Computed values

orthorhombic Ta2WMn [Pmma, No. 51] by DFT (LDA) (remark: doubtful: it includes the strain energy of another functional's geometry) -> E_form -0.1 eV/atom
tetragonal FeCo3Ni12 [P4/mmm, No. 123] by DFT-r2SCAN -> E_form 0.0 eV/atom
tetragonal Ag2TlAlS4 [I-4, No. 82] by DFT-r2SCAN -> E_form -0.6 eV/atom
monoclinic Na5AuBr4 [C2/m, No. 12] by DFT-HSE06 -> E_form -1.4 eV/atom